DFT results

Formula & Case & Method & Remark & Result \\
\hline
bare rutile SnO2(110) & ordered monolayer of the carboxylic acid C7H5F9O2 (R-COOH → RCOO* + H*, R = 1H,1H,2H,2H-perfluorohexyl, H* on a surface anion), 3.11 molecules per nm², 2 per cell & rev-vdW-DF2 & sensitive to the slab's thickness & gauche defect count of the molecular tails 0 per cell; average number of bonds to the surface 1.5 per molecule; bond length ⟨r(O_mol–Sn_surf)⟩ 2.17 Å \\
gas-phase protolysis Rh(C2H4)2Cp + CH3C(O)OH → Rh(CH3C(O)O)(C2H4)2 + CpH & - & ωB97M-V//ωB97X-D3(BJ) & this method missed its lab check on activation energies; part of the path wasn't followed, so the barrier may be higher & ΔH‡(298 K) relative to separated reactants on the singlet surface 110.7 kJ/mol \\